DFT results

| formula | space group | system | functional | remark | result |
|---|---|---|---|---|---|
| skippenite (Bi2Se2Te) | R-3m | P substituting for Se, 1 in 14 | HSEsol | - | maximum local spin moment 0.084 Bohr magnetons |
| (010)-oriented Cr₂Ag₂SiS₆ surface | C2/m | 10.2 Å film | PBEsol | not the ground state | maximum local spin moment 2.688 Bohr magnetons |
| AgMnO2 | C2/m | (100) surface, 10.7 Å film | TM | not the ground state | maximum local spin moment 3.648 Bohr magnetons |
| Cd₃Mg₃Se₅Te | P3m1 | As dopant on a Se site (As_Se) (site 5 of 5), 1 in 20 | r2SCAN+D4 | - | maximum local spin moment 0.298 Bohr magnetons |
| double perovskite CoFeLa₂O₆ | R-3 | - | AM05 | - | maximum local spin moment 3.474 Bohr magnetons |
| Fe₂KRbSe₄ | C2 | - | WC | - | maximum local spin moment 3.081 Bohr magnetons |
| ZnCu₂O₄ | I4₁/amd | - | AK13 | not the ground state | maximum local spin moment 0.919 Bohr magnetons |
| (11-20)-oriented CuLiNaF₆ surface | P312 | 7.5 Å film | r²SCAN | - | maximum local spin moment 1.231 Bohr magnetons |
| MnLi₂Br₄ | Cmmm | - | PBEsol+U | - | maximum local spin moment 4.601 Bohr magnetons |
| indium niobate | P2/c | Mo dopant on a Nb site (Mo_Nb), 1 in 4 | PBEsol | doubtful: differences from other cells or methods may come from unequal k-meshes, smearings or other settings | maximum local spin moment 0.466 Bohr magnetons |
| Mn₃Rb₂Se₄ | Ibam | - | optB88-vdW | not the ground state | maximum local spin moment 4.496 Bohr magnetons |
| Rb2Mn3S4 | C2/m | - | PBEsol | not the ground state | maximum local spin moment 4.230 Bohr magnetons |
| MnC₂O₆ | R-3 | - | HSE06 | - | maximum local spin moment 2.818 Bohr magnetons |
| YScO3 | Pnma | Te substituting for Sc, 1 in 8 | r²SCAN | doubtful: the cell may not be fully relaxed | maximum local spin moment 0.208 Bohr magnetons |
| MnK₂Cl₄Br₂ | I4/mmm | - | WC | - | maximum local spin moment 2.819 Bohr magnetons |
| NiRbC₂N₂Br | I4/mmm | - | PBEsol+SOC | - | maximum local spin moment 1.431 Bohr magnetons; magnitude of the largest atomic orbital magnetic moment 0.101 Bohr magnetons |